Simulation summary

With r²SCAN, we obtain for the point defect Fᵢ in tantalum diboride in P6/mmm, hexagonal (F absorbed from F₂ gas into its preferred site, coordinated to 1 B) (remark: not checked against measurements; the real crystal is probably full of vacancies, unlike this ideal one) a solution energy without ZPE correction of 3.27 eV and a ZPE-corrected solution energy of 3.32 eV.

With r²SCAN, we obtain for one bromine atom captured by a single vacancy in aluminium in Fm3̄m, cubic (Br adjacent to 12 Al, relative to the vacancy-free host and Br₂ gas) (remark: not checked against measurements) a solution energy without ZPE correction of 2.23 eV and a ZPE-corrected solution energy of 2.23 eV.

Calculations on one nitrogen atom captured by a single vacancy in osmium in P6₃/mmc, hexagonal (N adjacent to 3 Os, relative to the vacancy-free host and N₂ gas) with r²SCAN+rVV10 on rescaled r²SCAN geometries (remark: not checked against measurements) yield a solution energy without ZPE correction of 4.42 eV and an E_sol incl. r2SCAN ZPE of 4.44 eV.

With r²SCAN, we obtain for the point defect K_Al in Al₃Ru₂ in I4/mmm, tetragonal (energetically preferred site among the inequivalent ones) (remark: not checked against measurements) a dissolution energy of K with elemental bulk K and Al as reference states of 6.94 eV.